Nb2RbO6 (#227); PET-OMat-S (machine-learned potential); lowest optical phonon at the zone centre (negative if imaginary): -66.39 cm⁻¹
GeSnS2Se2, sheet; DFT (LDA); ionization energy: 6.02 eV
I-AuBr, shear strain of +1.2% between the [001] and [100] directions; PBE+D3(BJ); electron effective mass: 0.18 electron masses
cubic SrRuO3 (Pm-3m), at 10 GPa; DFT-r2SCAN; density of states within about 0.2 eV of the Fermi level: 0.225 states/eV per atom; spin polarisation near the Fermi level: -65.09 %; largest spin moment on one atom: 1.437 μB; vs experimental value: SrRuO3 (perovskite, Pnma) at ambient pressure: ordered moment 1.4 μB (for Ru, neutron diffraction)
Ga2NSb (#156); AM05; volume: 19.2 Å³ per atom
AlIrRuTi (#99), +3% uniaxial deformation along [001]; DFT-PBE; volume: 14.4 Å³ per atom
MoHfN2 (#44), -0.5% uniaxial deformation along [100]; DFT-PBE; volume: 11.0 Å³ per atom
Rb2Mg2SbBi (#99), +1% uniaxial deformation along [001]; DFT-PBE; mean transverse strain: -0.193 %
GaTlCo4Fe2 (#166); DFT-r2SCAN; magnetic moment: 1.40 μB per atom
Ga2AlNP2 (Imm2); PBE+D3(BJ); lowest optical phonon at the zone centre (negative if imaginary): 84.94 cm⁻¹
GeSc2Se4, ultrathin sheet, ε_biax = +0.75% in plane; rev-vdW-DF2 (remark: doubtful: the gap is so narrow that the bands may be crossed or inverted); calculated smallest direct gap: 0.589 eV
LiO8 (#12), (001) in-plane biaxial strain of +1%; rev-vdW-DF2; volume: 10.5 Å³ per atom
PtNi3Al4 (R3); DFT-PBE (remark: doubtful: it includes the strain energy of another functional's geometry); formation energy: -0.71 eV per atom
SnTiPb2O6 (#25); DFT-PBEsol; electron effective mass: 0.60 electron masses
Fe3N4 (#227); AM05+U (remark: doubtful); volume: 9.7 Å³ per atom
SrAlSn (P-6m2), on the lattice of SrAlGe; AM05; density of states within about 0.2 eV of the Fermi level: 0.386 states/eV per atom; mean Fermi velocity: 6.222 10⁵ m/s
SnNbS4 (#164), constrained to the TiSnS4 lattice; PBE+D3(BJ); lowest optical phonon at the zone centre (negative if imaginary): 36.58 cm⁻¹
PdNb2Te6, sheet; rev-vdW-DF2; work function: 4.81 eV
SnGeO4 (Cmmm); SevenNet-l3i5 (machine-learned potential); volume: 11.2 Å³ per atom
CrMo2VN4 (#187), shear strain of +1.8% between the [11-20] and [0001] directions; WC; density of states within about 0.2 eV of the Fermi level: 0.464 states/eV per atom
Al5NP4 (#44), +1.6% uniaxial deformation along [010]; PBE+D3; electron effective mass: 0.43 electron masses
ordered Ge0.125Si0.875 (#215), (001) in-plane biaxial strain of -1.5%; DFT-PBEsol; lowest optical phonon at the zone centre (negative if imaginary): 104.2 cm⁻¹
ordered Al0.25In0.75P (#215), constrained to the AlIn3As4 lattice; DFT-r2SCAN; electron effective mass: 0.06 electron masses
ordered Hf0.75Ti0.25Si (#65); DFT-r2SCAN (remark: doubtful: it includes the strain energy of another functional's geometry); formation energy: -0.55 eV per atom